- ZrSi2O6 [C222, No. 21], +2% uniaxial deformation along [100]: DFT (PBE) energy relative to the unstrained cell 2.020 meV/atom, uniaxial stress, positive in tension 1.983 GPa
- HgZnSSe [R3m], -3.6% uniaxial strain along [0001], other dimensions held: DFT (LDA) energy relative to the unstrained cell 12.26 meV/atom, uniaxial stress, positive in tension -4.861 GPa
- 6H-carborundum, +2% (0001) biaxial strain: DFT (PBEsol) (remark: doubtful) energy relative to the unstrained cell 14.63 meV/atom
- zincblende cadmium monosulfide [F-43m, No. 216], +1.5% uniaxial deformation along [111]: revPBE+D3 energy relative to the unstrained cell 1.139 meV/atom, uniaxial stress, positive in tension 0.956 GPa
- ordered Pb3P0.5As1.5 [R-3m, No. 166], +1.5% (0001) biaxial strain: LAK (remark: doubtful: it includes the strain energy of another functional's geometry) energy relative to the unstrained cell -5.905 meV/atom
- In2PAs [P-4m2], +1.5% uniaxial strain along [001]: DFT (r2SCAN) energy relative to the unstrained cell 1.011 meV/atom, uniaxial stress, positive in tension 0.870 GPa
- MgSiNSb [P3m1, No. 156], +2% uniaxial deformation along [0001]: SevenNet-0+D3(BJ) (machine-learned potential) (remark: doubtful: it relaxed to a cell whose proportions differ from the given one's by over 8%) energy relative to the unstrained cell 2.042 meV/atom, uniaxial stress, positive in tension 1.757 GPa
- Pt3Ni3Sn2 [P-4m2, No. 115], -1.6% uniaxial deformation along [110]: PET-MAD-S 1.6 (machine-learned potential) energy relative to the unstrained cell 2.589 meV/atom, uniaxial stress, positive in tension -3.654 GPa
- CaRh2O4 [Fd-3m], +4.5% shear strain between [001] and [110]: DFT (PBE) energy relative to the unstrained cell 4.802 meV/atom, shear stress 2.684 GPa
- Ag6ZnSn [Pmm2, No. 25], (100) biaxial strain, ε∥ = +2.4%, ε⊥ = 0: PET-OMAD-S (machine-learned potential) energy relative to the unstrained cell 12.18 meV/atom, mean in-plane stress, positive in tension 4.500 GPa
- MnP-type nickel monosilicide [Pnma, No. 62], -0.8% (001) biaxial strain: CHGNet 0.3.0 (machine-learned potential) energy relative to the unstrained cell 0.587 meV/atom, mean in-plane stress, positive in tension -1.004 GPa
- VCrMo2N4 [P-3m1, No. 164], -1.2% (0001) biaxial strain: SevenNet-0 (machine-learned potential) energy relative to the unstrained cell 6.492 meV/atom, mean in-plane stress, positive in tension -9.571 GPa
- ordered WSe0.5Te1.5 [P3m1, No. 156], -1.2% uniaxial deformation along [11-20]: DFT (LDA) energy relative to the unstrained cell 1.664 meV/atom, uniaxial stress, positive in tension -1.991 GPa
- CdZn2Te3 [I-4m2, No. 119], +1.5% shear, axes [001] and [110]: DFT (PBEsol) energy relative to the unstrained cell 0.560 meV/atom, shear stress 0.398 GPa
- ordered Cs0.5Rb0.5Ga3 [Cm, No. 8], +3.6% shear, axes [010] and [100]: SevenNet-l3i5 (machine-learned potential) energy relative to the unstrained cell 0.851 meV/atom, shear stress 0.289 GPa
- Mn2GaAlGe2 [P4mm], -2.4% biaxial strain in the (110) plane, other dimensions held: DFT (LDA) (remark: doubtful: it includes the strain energy of another functional's geometry) energy relative to the unstrained cell -3.040 meV/atom